Calculated properties

Sr3RhP2 in Pnma / r2SCAN+rVV10 / DOS at EF 0.37 per eV per atom
PtZn2In in P63/mmc, hexagonal / DFT-r2SCAN / DOS at EF 0.23 per eV per atom
Y2Au3Ga in Pmm2, orthorhombic / DFT-r2SCAN / DOS at EF 0.46 per eV per atom
Ba4Y2Cu6NiO15 in Cm, monoclinic / r2SCAN+U / DOS at EF 0.15 per eV per atom
MgGa4 in I4/mmm, tetragonal / DFT-r2SCAN / DOS at EF 0.31 per eV per atom
Mg3Pt2Au in P4/mmm, tetragonal / DFT-r2SCAN / DOS at EF 0.25 per eV per atom
Hf5Si3N in P63/mcm, hexagonal / DFT-r2SCAN / DOS at EF 0.30 per eV per atom
Ni2Pt in C2/m / DFT-r2SCAN / DOS at EF 1.21 per eV per atom
Nb2Pd9Zn in P4/mmm, tetragonal / DFT-r2SCAN / DOS at EF 0.22 per eV per atom
Ca7Pd2Ag2 in Imm2, orthorhombic / DFT-r2SCAN / DOS at EF 0.48 per eV per atom
Am5Ta2O12 in C2/m, monoclinic / DFT-r2SCAN / DOS at EF 0.38 per eV per atom
Ni2Sb3As in Pm / DFT-r2SCAN / DOS at EF 0.40 per eV per atom
SrGaSn in P63/mmc, hexagonal / DFT-r2SCAN / DOS at EF 0.17 per eV per atom
Ac2MnCrO6 in Cmmm / r2SCAN+U / DOS at EF 0.042 per eV per atom
W2O5 in P2/m, monoclinic / r2SCAN+U / DOS at EF 0.13 per eV per atom
Li2PdPb2 in Fddd, orthorhombic / DFT-r2SCAN / DOS at EF 0.36 per eV per atom
La5Tl3 in I4/mcm / DFT-r2SCAN / DOS at EF 0.72 per eV per atom
CrRu5Ga4 in P4/mmm, tetragonal / DFT-r2SCAN / DOS at EF 0.67 per eV per atom
Ag2CuRhO4 in P2/m / r2SCAN+U / DOS at EF 0.35 per eV per atom
ScNbMo14 in Cmmm, orthorhombic / DFT-r2SCAN / DOS at EF 0.50 per eV per atom
Sr3MgPt8 in R3m, rhombohedral / DFT-r2SCAN / DOS at EF 0.54 per eV per atom
Y2MnFeCl2 in P3m1, trigonal / r2SCAN+rVV10 / DOS at EF 0.24 per eV per atom
Mg3In4Ga in C2/m, monoclinic / DFT-r2SCAN / DOS at EF 0.37 per eV per atom
Sr2In12Ga in P4/nbm, tetragonal / DFT-r2SCAN / DOS at EF 0.24 per eV per atom